Calculations on Cu2SnO4 (Fd-3m) with MACE-MPA-0 (machine-learned potential) yield a softest optical mode frequency at q = 0 (negative if unstable) of 56.30 1/cm.